Computed values

[r²SCAN+D4] AlPS4 (C2/m): theoretical energy band gap = 2.46 eV
[HSE] ZrSc4Mg (P4/mmm): theoretical energy band gap = 0.00 eV
[r²SCAN] B10N8AsP (C222): theoretical energy band gap = 0.51 eV
[HSE] ScCuSnSe2Te (Cmcm), (010) surface, 13.4 Å film: theoretical energy band gap = 0.41 eV
[HISS] Al4RhIr2Ti (11-20) surface (R-3m), thickness t = 6.4 Å (remark: not the ground state): theoretical energy band gap = 0.00 eV
[r²SCAN] BaMgZnGa2 (I-4m2), (100) surface, 6.8 Å film: theoretical energy band gap = 0.00 eV
[GGA-PBEsol] GaTaHfC (11-20) surface (P-3m1), thickness t = 7.9 Å: theoretical energy band gap = 0.00 eV
[HISS+SOC] Al5P4Sb (I-4), (100) surface, 17.7 Å film: theoretical energy band gap = 1.45 eV
[mBEEF] Ni2PtRh (P4mm): theoretical energy band gap = 0.00 eV
[r²SCAN] CuAuCaGe2 (100) surface (I-4m2), thickness t = 10.6 Å: theoretical energy band gap = 0.00 eV
[vdW-DF2] Hg2Cd4Se5Te (Cm): theoretical energy band gap = 0.00 eV
[rSCAN] B5P2AsBiSb (P1): theoretical energy band gap = 1.02 eV
[HSE] Ag2RuFeO8 (I-4) (remark: doubtful): theoretical energy band gap = 0.41 eV
[HSE] MgCaGe4O10 (Pmc2_1): theoretical energy band gap = 4.67 eV
[vdW-DF-cx] Nb2Se (100) surface (C2/m), thickness t = 13.9 Å: theoretical energy band gap = 0.00 eV
[HISS] CaSc2Zn9 (C2/m), (100) surface, 4.3 Å film: theoretical energy band gap = 0.00 eV
[HSEsol] V4N2PAs (11-20) surface (P-6m2), thickness t = 4.5 Å: theoretical energy band gap = 0.00 eV
[HSE] RuSbP (Pmn2_1): theoretical energy band gap = 0.65 eV
[HSE03] GeSi5 (P21/m): theoretical energy band gap = 0.96 eV
[r²SCAN] Sn4Pd2Sb (10-11) surface (R-3m), thickness t = 7.7 Å: theoretical energy band gap = 0.00 eV
[HISS] HoOH (F-43m): theoretical energy band gap = 5.66 eV
[GGA-PBEsol] Pd2SeS (P4_2): theoretical energy band gap = 0.00 eV
[HSEsol] SnPb3MgS5 (R3m): theoretical energy band gap = 0.43 eV
[LDA] Ti5Ru3 (P4/mmm), (110) surface, 10.8 Å film: theoretical energy band gap = 0.00 eV